## zinc-blende ZnS (F-43m, No. 216), H in an interstitial position, charge +1, atom: S with 1 H at 1.35 Å and 3 Zn at 2.40 to 2.41 Å, 1.3 Å from the defect
r2SCAN ΔSCF results
remark: such values missed their lab check, which had only other elements
core-level S 2p binding-energy shift (relative to the perfect crystal): 1.68 eV
initial-state part of the S 2p shift (relative to the perfect crystal): 1.42 eV
final-state (screening) part of the S 2p shift (relative to the perfect crystal): 0.26 eV